{"compound": "trigonal RbNaPH", "space_group": "P3m1", "method": "r²SCAN+rVV10", "shortest P–H distance [angstrom]": 1.44, "shortest Na–P distance [angstrom]": 2.89, "shortest Rb–H distance [angstrom]": 3.00}
{"compound": "orthorhombic SrIn2Se4", "space_group": "Fddd", "method": "r²SCAN+rVV10", "computed Eg [eV]": 2.14}
{"compound": "monoclinic BaSr(CN2)Br2", "space_group": "Cm", "method": "r²SCAN with spin–orbit coupling", "VB spin splitting [meV]": 0.00, "conduction-electron spin splitting [meV]": 0.00}
{"compound": "cubic Pt7Sb", "space_group": "Fm-3m", "method": "r2SCAN", "Pt 5d partial density of states at the Fermi level per eV per Pt atom": 1.25, "Sb 5s partial density of states at the Fermi level per eV per Sb atom": 0.047, "Sb 5p partial density of states at the Fermi level per eV per Sb atom": 0.22}
{"compound": "orthorhombic Sr2Rh5Zn5", "space_group": "Pmmm", "method": "r2SCAN", "incompressibility [GPa]": 115}
{"compound": "monoclinic Ni7Ir3", "space_group": "C2/m", "method": "r2SCAN", "remark": "metallic, and in good metals electrons carry most of the heat", "ratio of bulk to shear moduli (K/G)": 2.29, "longitudinal speed of sound [km/s]": 5.31, "S-wave velocity VS [km/s]": 2.79, "average acoustic velocity [km/s]": 3.12, "Debye temperature [K]": 408, "minimum lattice thermal conductivity [W/(m K)]": 1.2}
{"compound": "Ag3Sn", "space_group": "Fm-3m", "method": "r2SCAN", "avg. Bader vol. (Ag) [Å3]": 18.3, "avg. Bader vol. (Sn) [Å3]": 21.1}
{"compound": "rhombohedral Y4AgZnAl2", "space_group": "R-3m", "method": "r2SCAN", "atomic volume [Å^3/atom]": 23.6}
{"compound": "monoclinic C12H19NO2", "space_group": "Cc", "method": "r²SCAN+rVV10", "conduction-band effective mass at 5° from the c axis [m0]": 2.9, "b-axis electron effective mass [m0]": 8.9, "conduction-band effective mass 5° off the bc-plane normal [m0]": 22}
{"compound": "triclinic Re4Al11", "space_group": "P-1", "method": "r2SCAN", "C45 [GPa]": -2.9, "C46 [GPa]": 3.9, "C56 [GPa]": -11.6}
{"compound": "orthorhombic BaCuSn2", "space_group": "Cmcm", "method": "r2SCAN", "bandgap calculated with spin–orbit coupling (SOC) [eV]": 0.00}
{"compound": "Li2ReCl6", "space_group": "R-3", "method": "HSE06", "computed Eg [eV]": 3.00}